DFT results

At the GGA-PBEsol level, Zn₂GaAl₃O₈ (space group #166) shows a static dielectric constant of 10.

At the PET-OMAD-S (machine-learned potential) level, cubic TiS₂ (space group #227) shows a bulk modulus of 49 GPa. In the lab, TiS2 (P-3m1) shows a bulk modulus of 45.9 GPa.

At the r²SCAN level, LiHfPtIn (space group #216) shows a volume of 17 Å³ per atom.

According to SevenNet-l3i5 (machine-learned potential), Ru₂Ga₃ (space group #139) has a shear modulus (Hill average) of 23.68 GPa, a Young's modulus (Hill average) of 67.73 GPa, an elastic constant C11 of 176.4 GPa, an elastic constant C12 of 160.7 GPa, an elastic constant C13 of 133.4 GPa and an elastic constant C33 of 255.4 GPa.

At the r²SCAN level, Ta₃Cr (space group #71) (fixed V₃Cr cell) shows a mean distance to the nearest neighbour of 2.479 Å and a mean distance from the Ta site to its 14 nearest neighbours of 2.719 Å.

At the SG4 level, Cs₂LiIrCl₆ (space group #225) shows a volume of 25 Å³ per atom.

At the r²SCAN level, TiVW₂ (space group #216) shows a density of states within about 0.2 eV of the Fermi level of 1.273 states/eV per atom, a mean Fermi velocity of 4.516 10⁵ m/s, a Drude plasma energy (mean over directions) of 7.315 eV and a resistivity times mean free path, ρλ (mean over directions) of 4.867 10⁻¹⁶ Ω m².

At the GGA-PBEsol level, BaCoSiO₆ (space group #149) (remark: not the ground state; without LO-TO splitting) shows a highest zone-center phonon frequency of 703 cm⁻¹.

According to GGA-PBEsol, Cs₄BeSb₂ (space group #166) has an elastic constant C13 of 5.30 GPa, an elastic constant C33 of 29.14 GPa, an elastic constant C44 of 3.54 GPa, a Poisson's ratio (Hill average) of 0.318, a longitudinal speed of sound in a polycrystal of 2.175 km/s and a transverse speed of sound in a polycrystal of 1.124 km/s.

At the HSE level, CsNaPH (space group #156) (at a pressure of 3 GPa) shows a calculated band gap of 2.3 eV.

At the rVV10 level, AuGaTe2 (space group P1) shows a lowest optical phonon at the zone centre (negative if imaginary) of 24.48 cm⁻¹.

According to AM05, CaMn2NP (space group Cmcm) (remark: doubtful: it includes the strain energy of another functional's geometry) has a formation energy of -0.9 eV per atom.

According to r2SCAN+D3(BJ), Ca₂PdO₄ (space group #65) (remark: without LO-TO splitting) has a highest zone-center phonon frequency of 537 cm⁻¹.

At the MACE-MPA-0 (machine-learned potential) level, Ba2HgCu (space group R3m) shows a formation energy of -0.2 eV per atom.

At the PET-OMat-S (machine-learned potential) level, Ti₃Ta₂NbCu₃Ru₃ (space group #35) shows a lowest optical phonon at the zone centre (negative if imaginary) of 71.65 cm⁻¹.

According to GFN1-xTB (tight binding), AlP (space group #136) ((100)-plane biaxial strain: -3%) has an energy relative to the unstrained cell of 11.60 meV/atom and a mean in-plane stress, positive in tension of -2.785 GPa.